{"formula": "In₃La₅O", "sg": "#69", "case": "Sn atom occupying an In lattice site (9-fold site), 1 in 12", "xc": "r2SCAN+rVV10", "density of states within about 0.4 eV of the Fermi level [states/eV per atom]": 0.837}
{"formula": "Al₁₁ZnTi₄", "sg": "#99", "xc": "vdW-DF", "density of states within about 0.4 eV of the Fermi level [states/eV per atom]": 0.365}
{"formula": "Hf3TiVN5", "sg": "R3m", "xc": "DFT (PBEsol)", "density of states within about 0.4 eV of the Fermi level [states/eV per atom]": 0.461}
{"formula": "Sr2Ag5Al3", "sg": "C222", "case": "Cd substituting for Ag (site 4 of 4), 1 in 15", "xc": "DFT (PBEsol)", "density of states within about 0.4 eV of the Fermi level [states/eV per atom]": 0.376}
{"formula": "Rh₄SrSi₃", "sg": "#123", "xc": "r2SCAN meta-GGA", "density of states within about 0.4 eV of the Fermi level [states/eV per atom]": 0.351}
{"formula": "Zr₂HfSe₂Te₄", "sg": "#1", "case": "As atom occupying a Te lattice site (site 1 of 4), 1 in 16", "xc": "HSE06+D3(BJ)", "density of states within about 0.4 eV of the Fermi level [states/eV per atom]": 0.125}
{"formula": "CaRhGe3", "sg": "I4mm", "case": "Cd substituting for Ca, 1 in 5", "xc": "r2SCAN meta-GGA", "density of states within about 0.4 eV of the Fermi level [states/eV per atom]": 0.356}
{"formula": "ZnPtSr", "sg": "#194", "case": "In atom occupying a Zn lattice site, 1 in 8", "xc": "HSE12s", "remark": "doubtful", "density of states within about 0.4 eV of the Fermi level [states/eV per atom]": 0.314}
{"formula": "ordered Sn₀.₅Ge₆.₅C", "sg": "#8", "case": "neutral Ge vacancy (site 13 of 13), 48-atom cell", "xc": "r2SCAN meta-GGA", "remark": "doubtful: a label or description may not fit the structure that was computed", "density of states within about 0.4 eV of the Fermi level [states/eV per atom]": 0.169}
{"formula": "Nb₂YBa₃O₉", "sg": "#164", "case": "neutral Y self-interstitial, 30-atom cell", "xc": "OFR2", "density of states within about 0.4 eV of the Fermi level [states/eV per atom]": 0.294}
{"formula": "Sc₄GeSe₃", "sg": "#139", "case": "neutral Sc self-interstitial, 32-atom cell", "xc": "r2SCAN meta-GGA", "density of states within about 0.4 eV of the Fermi level [states/eV per atom]": 0.458}
{"formula": "Co₄Hf₂ScSi₄", "sg": "#12", "xc": "EV93", "density of states within about 0.4 eV of the Fermi level [states/eV per atom]": 0.639}
{"formula": "TaNi", "sg": "P4/nmm", "xc": "DFT (PBEsol)", "density of states within about 0.4 eV of the Fermi level [states/eV per atom]": 0.550}
{"formula": "copper(I) hexafluoroantimonate", "sg": "#163", "case": "Zn atom occupying a Cu lattice site, 1 in 6", "xc": "r2SCAN meta-GGA", "density of states within about 0.4 eV of the Fermi level [states/eV per atom]": 0.149}
{"formula": "WTaN", "sg": "#157", "xc": "HSEsol", "density of states within about 0.4 eV of the Fermi level [states/eV per atom]": 0.327}
{"formula": "CoHfSr₄O₈", "sg": "#65", "case": "neutral O self-interstitial, 28-atom cell", "xc": "DFT (PBEsol)", "density of states within about 0.4 eV of the Fermi level [states/eV per atom]": 0.311, "spin polarisation near the Fermi level [%]": -69.11, "net spin moment of the cell [μB]": 2, "largest spin moment on one atom [μB]": 0.732}
{"formula": "ordered Sc₂AsSe₀.₅S₀.₅", "sg": "#10", "case": "Br atom occupying a S lattice site, 1 in 4", "xc": "HISS", "density of states within about 0.4 eV of the Fermi level [states/eV per atom]": 0.332}
{"formula": "Mg2La8In", "sg": "C2/m", "xc": "r2SCAN meta-GGA", "density of states within about 0.4 eV of the Fermi level [states/eV per atom]": 1.079}
{"formula": "MoTa₁₅Si₈", "sg": "#44", "xc": "HSE06 hybrid DFT", "density of states within about 0.4 eV of the Fermi level [states/eV per atom]": 0.446}
{"formula": "Co₂LaBP", "sg": "#107", "case": "neutral La vacancy, 25-atom cell", "xc": "r2SCAN+rVV10", "density of states within about 0.4 eV of the Fermi level [states/eV per atom]": 0.535}
{"formula": "DyPdBi", "sg": "F-43m", "case": "Cu substituting for Pd, 1 in 8", "xc": "r2SCAN meta-GGA", "remark": "doubtful: the cells may be in different spin or electronic states, so their differences needn't come from the stated change", "density of states within about 0.4 eV of the Fermi level [states/eV per atom]": 1.097, "net spin moment of the cell [μB]": 38.2, "largest spin moment on one atom [μB]": 4.733}
{"formula": "Cr₂W₂CN₃", "sg": "#187", "case": "Mo atom occupying a W lattice site, 25% Mo", "xc": "BEEF-vdW", "density of states within about 0.4 eV of the Fermi level [states/eV per atom]": 0.592}
{"formula": "ZrHfCGe", "sg": "#187", "case": "neutral Ge vacancy (next to 6 Zr), 32-atom cell", "xc": "optB88-vdW", "density of states within about 0.4 eV of the Fermi level [states/eV per atom]": 0.424}
{"formula": "CuRu₂Nb", "sg": "#123", "case": "neutral Ru on the Cu site, 32-atom cell", "xc": "DFT (PBEsol)", "density of states within about 0.4 eV of the Fermi level [states/eV per atom]": 0.876}
{"formula": "SnNb₂Te₆", "sg": "#12", "xc": "optB86b-vdW", "density of states within about 0.4 eV of the Fermi level [states/eV per atom]": 0.560}
{"formula": "HfCo4Ag", "sg": "F-43m", "case": "Al substituting for Co, 1 in 16", "xc": "r2SCAN meta-GGA", "density of states within about 0.4 eV of the Fermi level [states/eV per atom]": 0.833, "spin polarisation near the Fermi level [%]": -49.29, "net spin moment of the cell [μB]": 21.87, "largest spin moment on one atom [μB]": 1.796}
{"formula": "Nb₃S₄", "sg": "#176", "case": "Ni atom occupying a Nb lattice site, 1 in 12", "xc": "HISS", "density of states within about 0.4 eV of the Fermi level [states/eV per atom]": 0.240}
{"formula": "Sn₂Cu₃Pd₄", "sg": "#12", "case": "neutral Sn vacancy, 36-atom cell", "xc": "r2SCAN+D3(BJ)-ATM", "density of states within about 0.4 eV of the Fermi level [states/eV per atom]": 0.320}
{"formula": "hafnium dodecaboride", "sg": "#225", "xc": "DFT-LDA", "density of states within about 0.4 eV of the Fermi level [states/eV per atom]": 0.098}
{"formula": "ordered W₀.₅Mo₀.₅", "sg": "#146", "case": "neutral W on the Mo site (14-fold site), 32-atom cell", "xc": "DFT (PBEsol)", "density of states within about 0.4 eV of the Fermi level [states/eV per atom]": 0.542}
{"formula": "AuAg₇Ge₂Sb", "sg": "#8", "xc": "r2SCAN+rVV10", "density of states within about 0.4 eV of the Fermi level [states/eV per atom]": 0.308}
{"formula": "ScMgSe₂", "sg": "#164", "case": "neutral Se self-interstitial, 36-atom cell", "xc": "DFT-LDA", "density of states within about 0.4 eV of the Fermi level [states/eV per atom]": 0.287}